Calculated properties

When wurtzite beryllium telluride is calculated with r2SCAN, the average ħω_LO is 61 meV.
We ran r2SCAN on Dy$_2$OS$_2$ (space group P2$_1$/c) and found that its average ħω_LO is 44 meV.
When rubidium uranyl trinitrate (space group R$\bar{3}$c) is calculated with r2SCAN, the average ħω_LO is 26 meV.
When Mg$_3$CdO$_4$ (space group Pmmm) is calculated with r2SCAN, the average ħω_LO is 69 meV.